DFT results

amorphous SiO<sub>2</sub> with 4.1 OH/nm², reaction O-H* + Ru(acac)3 → O-Ru(acac)2* + Hacac (Ru(acac)3 = tris(acetylacetonato)ruthenium) at a full inhibitor layer of bis(dimethylamino)dimethylsilane (bound by SiMe2(NMe2)2 + H* → SiC4H12N* + C2H7N; 2.1 per nm²), less one molecule per cell,, 1.45 nm² surface unit cell / optB88-vdW//r2SCAN+rVV10 (remark: not checked against measurements; one patch of a glass that a learned potential made; the reference layer relaxed to a lower form; the slab has a lower form) / apparent activation energy relative to the separated reactants: -0.43 eV / activation energy from the adsorbed state: 1.27 eV / reaction energy with the products still adsorbed, referenced to the separated reactants: -0.92 eV / energy of the separated products relative to the separated reactants: 0.35 eV
ZrSi2 in Cmcm, off-center Co on Zr's site / DFT (r2SCAN) / point-defect relaxation volume from a 216-site supercell calculation: -5.9 Å3 / minimum interatomic distance between the defect atom and Si: 2.17 Å / off-center displacement of the Co defect atom: 0.89 Å / net atomic charge of the Co defect atom from Bader analysis: -0.62 e
(0001) surface of β-Si<sub>3</sub>N<sub>4</sub> with 6.0 OH and 6.0 NH groups per square nanometre, reaction O-H* + Hf(NMe2)4 → O-Hf(NMe2)3* + HNMe2 (Hf(NMe2)4 = tetrakis(dimethylamido)hafnium) at a full inhibitor layer of bis(dimethylamino)dimethylsilane (bound by SiMe2(NMe2)2 + H* → SiC4H12N* + C2H7N; 2.0 per nm²), less one molecule per cell,, 1.50 nm² surface unit cell / optB88-vdW//r2SCAN+rVV10 (remark: not checked against measurements; an unconfirmed saddle; the slab has a lower form) / apparent activation energy relative to the separated reactants: -1.42 eV / activation energy from the adsorbed state: 0.02 eV / increase in TS energy caused by the inhibitor, relative to the uninhibited surface, each at its best site: -0.28 eV
reaction Ti(CH<sub>3</sub>C(CH<sub>3</sub>)O)* → Ti* + CH<sub>3</sub>C(CH<sub>3</sub>)O* on N/Ti-terminated TiN(100) / rev-vdW-DF2 (remark: this method puts whole depositions too far uphill) / ΔE<sub>rxn</sub> (species adsorbed separately): 1.55 eV
a free-standing (011) film of 8 cation layers cut from polar orthorhombic (Pca21) ZrO2, polar axis c, with 3 × (O replaced by NH) on each face per 38 Å² cell / LDA on r2SCAN+rVV10 geometries (remark: not checked against measurements; it may have no barrier to the lower form; sensitive to the arrangement of H; only metastable) / vacuum level difference between the polar faces (positive minus negative): -0.94 eV
a-SiC:H with 42 at.% H (modeled as Si<sub>40</sub>C<sub>44</sub>H<sub>60</sub>), reaction Si-CH3 + NH3 → Si-NH2 + CH4 of one molecule with one Si-CH3 bond, at one 1.87 Å bond picked for a low transition state, with the attacked Si bonded to 1 H and 3 C, and the leaving C to 3 H and 1 Si at angles of 107°, 112° and 114° to the bond, before the molecule comes / r2SCAN+rVV10 (remark: the glass is a bond-switching model) / net charge on the attacked Si by Bader partitioning: 2.70 e / q<sub>Bader</sub>(leaving C): -0.74 e
aqueous cleavage of the Si-O bond of SiH(SiH3)2-OH (a cluster model of silicon) by HF2⁻, 3 additional explicit water molecules, 1 M etchant, associative mechanism / ωB97M-V/C-PCM//B3LYP-D4 (remark: this method missed its lab check) / ΔG<sub>RC</sub> relative to isolated reactants (T = 25 °C): 21.7 kJ mol⁻¹ / free energy of TS1 with respect to the isolated reactants at 25 °C (Si–F formation with 2 H transfers): 52.3 kJ mol⁻¹ / Gibbs free energy change for forming the intermediate adduct from the separated reactants at 25 °C: 30.5 kJ mol⁻¹ / ΔG(TS2, Si–O cleavage + 2 H transfers) vs. separated reactants at 25 °C: 49.8 kJ mol⁻¹ / ΔG<sub>PC</sub> relative to isolated reactants (T = 25 °C): 2.9 kJ mol⁻¹
the gas-phase ion-pair formation e⁻ + Hdmae → NMe2⁻ + CH2CH2OH⁺ (rearranged) + e⁻, parent molecule: 2-dimethylaminoethanol / ωB97M-V//ωB97X-D3(BJ) (remark: not checked against measurements) / reaction threshold energy from thermochemistry at 0 K: 9.21 eV
rock salt scandium antimonide, relaxed using the r2SCAN functional / DFT (r2SCAN) (remark: without dispersion, so weakly bound layers or chains may lie too far apart) / v<sub>F</sub> (Fermi-surface average): 7.03 ×10⁵ m/s
amorphous HfO<sub>2</sub> with 6.7 OH groups/nm², C atom (bonded to O and 2 C) of intact adsorbed hexafluoroacetylacetone (enol), surface concentration Γ = 0.84 nm⁻² / PBEsol ΔSCF on r2SCAN+rVV10 geometries (remark: its lab check passed, but had no case like this; one small patch, and a learned potential made the glass; at best metastable, as a reacted form is lower; a bond of the surface opens) / carbon 1s ionisation energy referred to the adsorbate-free surface's vacuum level after calibration against a single measured line: 291.77 eV
wurtzite-phase GaN(0001) layer between two silver (111) contacts held at the same potential, idealized single-domain stack with sharp interfaces, film of 8 cation planes, its in-plane lattice imposed on cubic close-packed Ag / PBEsol with a finer k-mesh on r2SCAN+rVV10 geometries (remark: the same calculation in r2SCAN+rVV10 missed its lab check; includes any change in the interface's bonding) / n-type SBH difference between polarization states (away from minus toward the electrode): 0.79 eV
initially bare CoSi2(111), ending in a Si-Co-Si trilayer, after adsorbing 24.6 F per nm², reaction 1/2 F2(g) → F(surface), surface unit cell of 1.10 nm² / rev-vdW-DF2//r2SCAN+rVV10 (remark: not checked against measurements; a rebuilt layer, which a real surface needn't reach) / mean differential reaction energy over the range from zero to this coverage: -3.83 eV / average ΔE of reaction over the coverage range from 16.4 per nm² to the present coverage: -3.64 eV
TaF_ads + H_ads -> Ta_ads + HF_ads on Al<sub>3</sub>Ta(110) (Al-terminated) / r2SCAN+rVV10//rev-vdW-DF2 (remark: the same calculation in rev-vdW-DF2 missed its lab check; the saddle is only one stage's, and another may be higher; DFT didn't follow the whole path) / activation barrier from reactants adsorbed at infinite separation: 2.27 eV
elementary step MoO<sub>2</sub>Cl* + * → MoO<sub>2</sub>* + Cl* on Mo(110) / optB88-vdW//rev-vdW-DF2 (remark: the same calculation in rev-vdW-DF2 missed its lab check; the saddle is mainly another motion than the bond's breaking) / reaction barrier measured from the adsorbed reactant: 0.21 eV
gas-phase reaction Si(NMe2)3(acac) → Si(NMe2)3 + acac, acac: acetylacetonato / a collision-limit estimate on ωB97M(2)//PBE0-D3(BJ) (remark: not checked against measurements) / log10 of an upper bound on the high-pressure rate constant in s⁻¹ at 200 °C: -26.1 / log10 of an upper bound on the high-pressure rate constant in s⁻¹ at 300 °C: -17.9 / log10 of an upper bound on the high-pressure rate constant in s⁻¹ at 400 °C: -12.1
Ge-Si bond-breaking step in wet etching of SiGe (modeled by the Ge(SiH<sub>3</sub>)<sub>2</sub>F-SiH<sub>3</sub> cluster) by liquid water, extra explicit H2O: 3, medium: pure water, mechanism: associative / ωB97M-V/SMD//B3LYP-D4 (remark: this method missed its lab check; a structure keeps a stray imaginary mode) / ΔE<sub>el</sub>(separated reactants → intermediate adduct): -25.5 kJ mol⁻¹